Computed values

compound, system, functional, remark, nuclear quadrupole coupling e²qQ/h of ⁵³Cr [MHz]
c-BN, "Cr dopant on a B site (CrB), charge 0, spin 3/2, about C2v symmetry, nucleus: Cr with 4 N at 1.81 to 1.82 Å, part of the defect and with the most spin", DD-PBE0 on HSE06 geometries, not checked against measurements, 47.5
diamond cubic Si, "Cr at an interstitial site next to Au at a substitutional site (Cr_i–Au_Si), charge 0, spin 3/2, about C3v symmetry, nucleus: Cr with 9 Si at 2.51 to 2.75 Å and 1 Au at 2.61 Å, part of the defect and with the most spin", PBEsol on HSE06 geometries, not checked against measurements; may be spin-contaminated; sensitive to the k-mesh, 7.62